First-principles data

HSE06 predicts that O-vacancy defect near the interface of an amorphous SiO2 film on amorphous InGaZnO4 (0.7 Å into the amorphous InGaZnO4 from interface 2, at a site bonded to 1 In + 1 Si + 1 Zn) (remark: one site in one model; one charge is only metastable; the glass itself may hold the carrier; this method missed its lab check) has a transition level above valence band of amorphous InGaZnO4 (+1/0) of 2.96 eV, a transition level below conduction band of amorphous InGaZnO4 (+1/0) of -0.34 eV, a transition level above valence band of amorphous SiO2 (+1/0) of 4.12 eV and a transition level below conduction band of amorphous SiO2 (+1/0) of 3.35 eV.